Computed values

formula	system	functional	remark	result
Ru(EtCp)2 adsorbed on bare NiSi(010), in the setting Pnma, whose b is the shortest axis	non-dissociative adsorption, θ = 0.44 nm⁻²	rev-vdW-DF2	partly dissociated, with a bond stretched by over 18%; the thin slab distorts; the surface is metastable, as it has a lower form	shortest bond from adsorbate Ru to surface Si 2.35 Å
RuCl2(CO)3 adsorbed on Ru(0001) already carrying 11.8 Si adatoms per square nanometre	A = 1.02 nm²	rev-vdW-DF2	the surface itself rearranges; an adsorbed state may be short-lived; it may split as it lands; the layer has a lower arrangement that the search missed	shortest Ru–Si bond length between adsorbate and surface 2.50 Å; shortest C–Si bond length between adsorbate and surface 2.05 Å; shortest Cl–Si bond length between adsorbate and surface 2.14 Å; maximum Ru-C bond length within the adsorbate 2.00 Å; maximum C-O bond length within the adsorbate 1.19 Å; maximum Ru-Cl bond length within the adsorbate 2.75 Å